DFT results

At the HSE06 on r2SCAN geometries level, the recoil ejection of HfF from the surface of F-modified a-HfO2 (O → 2 F, 0.8 per nm²), initially bare (outward normal recoil on the HfF moiety as a whole, bridging ligands shared with neighbours included, surface coordination 5 Hf-O/1 F-Hf, Hf 1.08 Å down from the highest atom, 1.19 nm² surface cell, 0 K) (remark: not checked against measurements; a learned potential made the glass) shows an energy to remove a neutral HfF fragment to infinity without any relaxation of 20.43 eV.
According to RPBE on r2SCAN geometries, the recoil ejection of AlBr2 from the surface of pristine Al(111) after an uptake of 7.3 Br atoms nm⁻² (T = 0 K, supercell area 0.83 nm², outward normal recoil of the whole AlBr2 species, with its Al atom 1.27 Å deeper than the topmost atom and 2 Al–Br bonds to the surface) (remark: the same calculation in r2SCAN missed its lab check on differences between elements' cohesive energies) has an energy to remove a neutral AlBr2 fragment to infinity without any relaxation of 2.49 eV.
At the RPBE on r2SCAN geometries level, the recoil ejection of H from the surface of initially bare Si(100), with buckled dimers (p(2×2)), then modified (added HF: 3.4 per nm²) (kick along the outward normal to the H atom, which has 1 H-Si bond to the surface and lies 0.08 Å below the highest atom, 1.18 nm² cell at 0 K) (remark: the same calculation in r2SCAN missed its lab check on differences between elements' cohesive energies) shows a neutral H removal energy at frozen geometry of 3.34 eV.
According to HSE06 on r2SCAN geometries, the recoil ejection of O from the surface of α-cristobalite SiO2(101) with 4.9 OCH3 per nm² (kick along the outward normal to the O atom, which has 2 O-Si bonds to the surface and lies 3.31 Å below the highest atom, 1.63 nm² cell at 0 K) (remark: not checked against measurements) has a neutral O removal energy at frozen geometry of 9.29 eV.